Calculated properties

Calculations on LuBiO₂Cl₂ (space group No. 129) with r2SCAN+rVV10 yield an E_form of -2.45 eV/atom. Calculations on Na₂SiO₂Te (space group No. 4) with r2SCAN meta-GGA yield an E_form of -1.92 eV/atom. With r2SCAN meta-GGA, we obtain for YMgFe₃Co (space group No. 160) an E_form of 0.01 eV/atom. When ZrO2 (baddeleyite, P21/c) is measured, the formation enthalpy is -1100.6 kJ/mol (298 K). Calculations on ZrO2 (space group P42/nmc) with r2SCAN+rVV10 yield an E_form of -3.78 eV/atom. With DFT (PBEsol), we obtain for Ti₅Se₈ (space group No. 164) an E_form of -1.21 eV/atom. Calculations on UFeB₄ (space group No. 65) with r2SCAN meta-GGA yield an E_form of -0.50 eV/atom. Calculations on CoAlCrS₄ (space group No. 74) with r2SCAN meta-GGA yield an E_form of -0.99 eV/atom. Calculations on TlMn2CrO6 (space group Cmcm) with r2SCAN+rVV10 yield an E_form of -1.99 eV/atom.